Simulation summary

We ran r2SCAN meta-GGA on the (010) facet of B$_{2}$NAs in C2/m (thickness t = 5.3 Å) and found that its VBM depth below vacuum is 5.4 eV.
When a (0001) surface slab of Al$_{2}$O$_{3}$ (≈9 Å thick, Al → Sc substitution at the outermost Al sites) is calculated with DFT (PBEsol), the VBM depth below vacuum is 3.0 eV.
We ran PW91 on the (010) facet of SnGe$_{2}$SeTe$_{2}$ in Cm (thickness t = 6.3 Å) and found that its VBM depth below vacuum is 4.9 eV.
We ran DFT (PBEsol) on the (100) surface of HgGeSe2 in Pmn21 (3.9 Å film) and found that its VBM depth below vacuum is 5.5 eV.
When the (010) surface of Y2ScNbO7 in Cm (9.6 Å film) is calculated with DFT (PBE), the VBM depth below vacuum is 5.6 eV.
When the (11-20) facet of SrAlSnH in P3m1 (thickness t = 4.5 Å) is calculated with r2SCAN meta-GGA, the VBM depth below vacuum is 3.9 eV.
When the (110) facet of cubic AlP (thickness t = 5.8 Å) is calculated with HSE06@PBE, the VBM depth below vacuum is 6.1 eV.
When the (010) facet of monoclinic ZnWO$_{4}$ (thickness t = 11.4 Å) is calculated with WC, the VBM depth below vacuum is 7.2 eV.
When the (11-20) facet of rhombohedral NaNbO$_{3}$ in R3c (thickness t = 11.0 Å) is calculated with DFT (PBEsol), the VBM depth below vacuum is 6.5 eV.
We ran HSEsol on the (010) facet of Hg$_{2}$ZnTe$_{3}$ in Imm2 (thickness t = 6.9 Å) and found that its VBM depth below vacuum is 5.6 eV.
When the (10-10) facet of 2H-GaSb (thickness t = 11.2 Å) is calculated with DFT-LDA, the VBM depth below vacuum is 4.6 eV. In experiments on GaSb (F-43m), the ionisation energy is 4.91 eV.
When the (100) facet of ordered Hf$_{0.5}$Ti$_{0.5}$O$_{2}$ in I-4m2 (thickness t = 3.9 Å) is calculated with r2SCAN meta-GGA, the VBM depth below vacuum is 7.5 eV.
When an isolated sheet of ordered Sn$_{0.5}$Ge$_{0.5}$C is calculated with PBE+D3(BJ), the VBM depth below vacuum is 4.7 eV.
When an isolated sheet of ordered In$_{0.5}$Ga$_{0.5}$Se$_{0.5}$Te$_{0.5}$ in R3m (1 layer thick) is calculated with HSE06@PBE (remark: doubtful), the VBM depth below vacuum is 5.8 eV.
We ran HSE06 hybrid DFT on an isolated sheet of Sb$_{2}$Te$_{3}$ and found that its VBM depth below vacuum is 5.3 eV.
When the (0001) facet of Sn in P6$_{3}$/mmc (film thickness: 7.5 Å, termination: H) is calculated with DFT (PBE), the VBM depth below vacuum is 4.8 eV.
We ran HSE06 hybrid DFT on an isolated sheet of PbMnCl$_{2}$I$_{2}$ in P2/m (1 layer thick) and found that its VBM depth below vacuum is 6.8 eV.
We ran HSE06 hybrid DFT on the (11-20) facet of SrLi$_{4}$CTe in R3m (thickness t = 8.5 Å) (remark: doubtful: the cells may differ in a second way, such as a distortion that only some of them made, so their differences needn't come from the stated change) and found that its VBM depth below vacuum is 3.0 eV.
When the (100) surface of Na5Cl3Br2 in C2/m (9.1 Å film) is calculated with BLYP, the VBM depth below vacuum is 5.9 eV.
When the (010) facet of ordered Ga$_{0.25}$Al$_{0.75}$P$_{0.25}$Sb$_{0.75}$ in Cm (thickness t = 6.3 Å) is calculated with PW91, the VBM depth below vacuum is 4.9 eV.
We ran DFT (PBE) on the (11-20) facet of ZnGeCSe in R3m (thickness t = 7.1 Å) and found that its VBM depth below vacuum is 4.9 eV.
We ran HSE06@PBE on a sheet of In4Se3S in Cm (1 layer) (remark: doubtful) and found that its VBM depth below vacuum is 6.6 eV.
We ran HSE06 hybrid DFT on the (110) facet of zinc-blende BP (thickness t = 14.4 Å) and found that its VBM depth below vacuum is 6.0 eV.
We ran DFT (PBE) on the (110) facet of chalcopyrite AgInSe$_{2}$ (thickness t = 6.4 Å) and found that its VBM depth below vacuum is 5.7 eV.
We ran DFT (PBEsol) on the (110) facet of rock-salt PbTe in Fm-3m (thickness t = 9.1 Å) and found that its VBM depth below vacuum is 4.7 eV. Measurements on PbTe (Fm-3m) find an ionisation energy of 5 eV (photoemission threshold).
When the (100) facet of In$_{2}$GaAs$_{3}$ in I-4m2 (thickness t = 4.2 Å) is calculated with DFT (PBEsol), the VBM depth below vacuum is 5.1 eV.
We ran DFT (PBEsol) on the (010) facet of Si$_{2}$COS in Cc (thickness t = 6.2 Å) and found that its VBM depth below vacuum is 6.5 eV.
We ran DFT (PBEsol) on the (10-10) facet of Li$_{2}$HCl in R-3m (thickness t = 4.8 Å) and found that its VBM depth below vacuum is 5.6 eV.
We ran PBE0@PBE on an isolated sheet of ordered AlTe$_{0.5}$Se$_{0.5}$ (remark: doubtful) and found that its VBM depth below vacuum is 5.9 eV.
When the (11-20) surface of w-BN in P63mc (6.4 Å film) is calculated with HSE06@PBE, the VBM depth below vacuum is 7.4 eV.
We ran DFT (PBEsol) on an isolated sheet of ordered Hf$_{0.5}$Zr$_{0.5}$S$_{2}$ in P2/m (1 layer thick) and found that its VBM depth below vacuum is 6.4 eV.
When an isolated sheet of β-InSe in P6$_{3}$/mmc (thickness of 3 layers) is calculated with PBE+D3(BJ), the VBM depth below vacuum is 5.5 eV.